Calculated properties

PtTa₂Te₆ (C2/m) by DFT (r2SCAN) => calculated band gap 0.00 eV
SnPt₂SSe₅ (P3m1), (0001) plane strained biaxially by +3% by HSE06+D3(BJ) => calculated band gap 0.00 eV
Ba₂IrCuO₆ (Fm3̄m) by BLYP => density of states within about 0.2 eV of the Fermi level 1.241 states/eV per atom
Ta₂SnTe₆ (C2/m) by rMS-RPBEl (remark: doubtful: it includes the strain energy of another functional's geometry) => formation energy -0.25 eV/atom